First-principles data

rutile GeO2 (P42/mnm), Ga on Ge's site by the study of a defect (r²SCAN, against HSE06's band edges, with one trapped carrier's self-interaction removed) -> defect's formation energy in mid-gap, under the growth that favours it 0.69 eV
SrMo₂O₄(AsO₄)₂ (P2₁/c, No. 14) by r²SCAN -> net moment 0.00 μB per atom
CaCdBe(SO₄)F₄ (Pmma, No. 51) by r²SCAN -> energy of formation -2.68 eV per atom
Rb₂WO₄ (dirubidium tungstate) (C2/m, No. 12) by r²SCAN -> bulk modulus 29 GPa
MgSc₈In₂₂TcS₄₈ (P1, No. 1) by r²SCAN -> volume 21.9 Å³ per atom
ScGeO (P4/nmm, No. 129), (1 0 2)-oriented surface by r²SCAN -> surface energy 0.99 J/m²
AgHg₂BS₄ (Pmn2₁, No. 31) by derived from a search for surface states (r²SCAN) (remark: may differ on a face or cut of like energy) -> share of the crystal's semilocal gap that the face keeps 100 %
Na₄MgIn₂GeSe₂S₆ (P2/m, No. 10) by r²SCANh -> theoretical least direct gap 1.28 eV, theoretical band gap with spin-orbit coupling 1.03 eV, density 3.84 g/cm³, energy above competing phases 78 meV/atom